Calculated properties

[HSE06 on r2SCAN geometries] amorphous InGaZnO₄, O atom (bonded to 2 In and 2 Ga; 2.58 Å from the defect) at an O vacancy holding one H (charge +1; as H on metal; the missing O was bonded to 1 In, 1 Ga and 1 Zn; nearest metals Ga at 2.0 Å, In at 2.3 Å, Zn at 2.5 Å, Ga at 2.8 Å and Ga at 3.2 Å) (remark: such values missed their lab check; a learned potential made the glass): oxygen-17 quadrupolar coupling C_Q = 3.07 MHz
[r2SCAN+rVV10] AlN, layered hexagonal, buckling suppressed by constraint, cation-site dopants Ca (12.5%) and Ti (12.5%), zero stress, one Al₃₆Ca₆Ti₆N₄₈ special quasirandom structure (SQS): volume per cation = 21.33 Å³, unit-cell c/a ratio = 1.259
[HSE06 + one-dimensional multiphonon theory] monoclinic hafnium(IV) oxide (space group P2₁/c, #14), Al–H defect pair (Al_Hf–Hᵢ), total spin moment of 1 μB in the -1 charge state and 0 μB in the -2 charge state, with a metastable structure in the -2 charge state (remark: one charge is never the lowest (negative U); a lower electronic state was found; one charge would lose its carrier to a band; depends on the cell's size; such values missed their lab check badly, and real capture can be far faster): electron capture cross-section σn at 300 K via direct multiphonon emission, defect charge q = -1 before capture = 8.5e-20 cm², electron capture cross-section σn at 150 K via direct multiphonon emission, defect charge q = -1 before capture = 6.5e-23 cm², electron capture cross-section σn at 450 K via direct multiphonon emission, defect charge q = -1 before capture = 1.6e-18 cm², electron capture coefficient Cn at 300 K by direct multiphonon capture, initial charge state -1 = 7.9e-13 cm³/s, Ea of the electron capture cross section around 300 K, defect initially in charge state -1 = 0.21 eV
[r2SCAN+rVV10] single GeSe sheet adopting the SnS crystal structure, at +2% strain along the armchair axis with the other axis held, in a form with no polar shift, on the polar form's lattice (remark: not checked against measurements; the gap closes away from the polar form, so it's sensitive to the k-mesh): total-energy difference E − E(polar) = 666.31 meV per 4-atom cell
[DLPNO-CCSD(T)/CBS//B3LYP-D4 plus ωB97M-V/SMD solvation] the aqueous reaction HBr + Ga(OH)2(NH2)(H2O) → NH3 + GaBr(OH)2(H2O), undissociated molecules at 1 mol/L in pure water, no explicit solvent (remark: checked against only a few measurements): reaction free energy at 25 °C = -29.7 kJ/mol
[HSE06-D3(BJ)//r2SCAN+rVV10] hydrogen-passivated germanium (110) surface, neutral Sb atom on Ge's site, in-plane supercell area 1.36 nm² (remark: r2SCAN+rVV10 missed its lab check; its electronic state is in doubt): total-energy difference E_surface layer − E_6th layer = -0.10 eV, subsurface segregation energy from layer 6 to layer 2, negative if favored = 0.10 eV, E_seg (layer 6 → layer 3), negative if favorable = 0.03 eV, fourth-layer segregation energy, referenced to the sixth layer, negative if favourable = -0.01 eV, segregation energy from the sixth atomic layer to the top atomic layer, with that site's H gone to the gas as ½ H2 (negative if favourable) = -1.52 eV
[scalar-relativistic r2SCAN] an isolated pair of neutral Cd and In atoms, lowest electronic state found, head-on collision, by centre-of-mass energy (remark: not checked against measurements): minimum interatomic separation R_min in a collision at 1000 eV = 0.717 Å, minimum interatomic separation R_min in a collision at 3000 eV = 0.519 Å
[non-spin-polarized r2SCAN+rVV10//rev-vdW-DF2 in VASP] surface reaction CH₂NH₂_ads → CH₂NH_ads + H_ads on single-crystal W(110) (remark: the same calculation in rev-vdW-DF2 missed its lab check; these minima needn't be the lowest): Ea,fwd (from the adjacent pre-TS minimum) = 0.937 eV, reverse activation barrier from the local minimum immediately after the transition state = 1.730 eV
[PBEsol + Boltzmann transport] C/RuAl(110), CsCl-type substrate, C coverage of 8.0 atoms/nm² after random deposition and anneal, ensemble average over 2 supercells, each 101 Å² in surface area (remark: the same calculation in r2SCAN missed its lab check on pure metals): fraction of drift momentum lost in surface scattering, 1 - p (0 if specular) = 0.636, Δρ·d per surface, thick-film limit, averaged over current directions = 6.91 μΩ cm nm, dρ/d(1/t) per surface in the thick-film limit, J ∥ [001] = 3.26 μΩ cm nm, dρ/d(1/t) per surface in the thick-film limit, J ∥ [1-10] = 10.57 μΩ cm nm
[r2SCAN+rVV10//rev-vdW-DF2] reaction C6H6* → cyclo[CCHCHCHCHCH]* + H* on Mo/N-terminated β-Mo2N(001) (remark: not checked against measurements): energy change of the surface reaction, each species adsorbed on its own = 0.57 eV
[HSE06 on r2SCAN+rVV10 geometries] Cr-doped wurtzite AlN with Cr on 4.17% of cation sites, zero stress, one Al₄₆Cr₂N₄₈ special quasirandom structure (SQS) (remark: this method missed its lab check): theoretical electronic band gap (counting any defect levels) = 2.40 eV
[RPBE on rescaled r2SCAN geometries] Ta (space group Im-3m), free-standing 0.23 nm thick (110) film, 1 atomic layer (remark: not checked against measurements): per-atom excess energy E_exc vs. bulk (0 K) = 2.768 eV/atom, energy relative to bulk, normalised to the nominal surface area (T = 0 K) = 2.81 J/m2
[RPBE-D3//r2SCAN+rVV10] SiCl₂ on clean Ge(100)-p(2×2) with buckled dimers, intact molecule, surface coverage 0.78 nm^-2 (remark: the same calculation in r2SCAN+rVV10 missed its lab check): adsorption energy (negative if bound) = -1.78 eV
[ωB97M-V//r2SCAN+rVV10] dicobalt hexacarbonyl tert-butylacetylene adsorbed on Si(100)-(2×1), with one OH and one H on each dimer, and every OH on the same side of the row, intact molecule, surface coverage 0.42 nm^-2 (remark: not checked against measurements): adsorption energy (negative if bound) = -0.81 eV
[LAK ΔSCF on r2SCAN geometries] amorphous HfO2 between TiN(001) electrodes, Ti atom (bonded to 1 O at 1.89 Å and 5 N at 2.05 to 2.16 Å; bonded to the added O; in the electrode's outer plane) at interstitial O (1.7 Å into the amorphous HfO2 from the electrode's outer plane) in a stack (remark: atoms' shifts narrowly missed their lab check; one small model of the interface; the stack has a lower, rebuilt form; includes a wider rearrangement of the stack; atoms move off their sites): Ti 2p core-level shift relative to the same atom in the defect-free structure = 0.19 eV
[HSE06 on r2SCAN geometries] amorphous multicomponent oxide with In, Ga and Zn cations in a mole ratio of 4:2:3, Zn atom (bonded to 4 O; 2.34 Å from the defect) at interstitial H (charge +1; as a hydroxyl; nearest metals Zn at 2.3 Å, Zn at 2.4 Å, Zn at 2.8 Å, In at 2.9 Å and Zn at 2.9 Å) (remark: such values missed their lab check; a learned potential made the glass): electric quadrupole interaction constant C_Q(⁶⁷Zn) = 10.6 MHz
[r2SCAN+rVV10] 3-atom cluster of iridium on an α-cristobalite SiO₂(101) slab terminated with 4.9 single silanols nm⁻², most favorable adsorption geometry found, cluster unreacted with the surface (remark: this method missed its lab check; may include a change of the surface itself; rests on an intact structure that is metastable against reacting with the surface): energy gain per atom on clustering of isolated adatoms (positive if clustering is favourable) = 2.17 eV, single-atom removal energy, referenced to an isolated adatom on the surface = 3.43 eV
[r2SCAN+rVV10] organosilicate glass (SiCOH) with one methyl group to three Si (modelled as Si30C10O55H30), one CO2 molecule, at one cell's bottleneck, centred 2.33 Å from the nearest atom of the undisturbed glass, closest contact O to H 2.23 Å (remark: the glass is a bond-switching model): site-to-site jump distance across the barrier = 3.5 Å, largest net host-atom displacement for the hop across the barrier = 1.1 Å, Em of that single hop from its higher-energy site (coarser settings) = 0.04 eV, energy barrier for that single jump from its lower-energy side at coarser settings = 0.30 eV
[HSE06 on r2SCAN geometries] amorphous multicomponent oxide with In, Ga and Zn cations in a mole ratio of 4:1:1, O atom (neighbours In at 2.10 Å (which has 5 O), In at 2.20 Å (6 O), In at 2.24 Å (6 O), In at 2.25 Å (6 O); 2.66 Å from the defect) at interstitial H (charge -1; as H on metal; nearest metals Zn at 1.7 Å, In at 2.3 Å, In at 2.4 Å, In at 2.5 Å and In at 3.0 Å) (remark: such values missed their lab check; a learned potential made the glass; usually not the lowest form at this charge; includes a lasting rearrangement of the glass): oxygen-17 quadrupolar coupling C_Q = -2.52 MHz, electric-field-gradient (EFG) asymmetry η = 0.32
[RPBE ΔSCF on r2SCAN+rVV10 geometries] CoSi₂(111) (bare, Si-Co-Si termination), surface Co atom (bonded to 7 Si, and to N of the adsorbate; 0.6 Å below the adsorbate-free surface's top heavy atom) beside intact adsorbed N2O, adsorption density 0.91 nm⁻² (remark: its lab check passed, but had no case like this; its calibration, in a metal, may not carry over; at best metastable, as a reacted form is lower): Co 2p3/2 core-electron binding energy (CEBE) from EF on a scale anchored to one measured line = 778.66 eV
[scalar-relativistic ωB97M-V] an isolated pair of neutral B and Kr atoms, lowest electronic state found, relative to the separate atoms (remark: not checked against measurements): interaction energy at a separation of 2.6 Å = 0.168 eV, interaction energy at a separation of 2.8 Å = 0.067 eV, interaction energy at a separation of 3 Å = 0.015 eV
[ωB97M-V/C-PCM//B3LYP-D4] Si–N bond-breaking reaction of Si(NHSiH₃)₃-NH₂ (a cluster representing silicon nitride) with HF and HCl in water, 3 more waters included explicitly, 1 mol dm⁻³ etchant with its components already associated, proceeds associatively (remark: this method missed its lab check; ωB97M-V's Si-N barriers are far below those from measured etch rates): overall free-energy barrier ΔG‡ (25 °C, largest climb from the reactants or any earlier minimum) = 38.7 kJ/mol, base-10 logarithm of the per-bond Eyring rate in s⁻¹ at 25 °C and a pre-associated etchant concentration of 1 mol L⁻¹ = 6.0
[HSE06 (relaxed in HSE06)] interstitial O₂ molecule in a-GaZnO with Ga:Zn = 1:2, void-adjacent site where it sits as triplet O₂ in charge state 0, neither O bonded to a metal (remark: a learned potential made the glass; not checked against measurements, and a related check on crystals missed; one site in one model; includes a lasting rearrangement of the glass): Ec − ε(0/−1) = 0.50 eV, Ec − ε(−1/−2) = 0.76 eV
[transition-state theory on optB88-vdW//r2SCAN+rVV10 (no better than guessing on published processes)] pristine Cu(111) compared to a-HfO₂ with a surface OH density of 6.7 per nm², initial uptake of HfCl4 after the inhibitor trimethoxy(phenyl)silane (100 Pa; a layer with a one-molecule gap in each cell wherever it stays), precursor supplied at 10 Pa (remark: r2SCAN+rVV10 missed its lab check on sticking probabilities; first steps on ideal surfaces, not a film's selectivity; one patch of a glass that a learned potential made; the limits are for a further step that takes 1 s or no time; this approach missed its lab check on selectivity; uptake on HfO2 is rough): lower limit of log_10[R_uptake(Cu(111))/R_uptake(HfO₂)] at 150 °C = -8.1, lower limit of log_10[R_uptake(Cu(111))/R_uptake(HfO₂)] at 250 °C = -9.6, lower limit of log_10[R_uptake(Cu(111))/R_uptake(HfO₂)] at 350 °C = -10.6, orders of magnitude by which uptake on Cu(111) is faster than on HfO₂ at 150 °C, upper limit = 0.0, orders of magnitude by which uptake on Cu(111) is faster than on HfO₂ at 250 °C, upper limit = 0.0, orders of magnitude by which uptake on Cu(111) is faster than on HfO₂ at 350 °C, upper limit = 0.0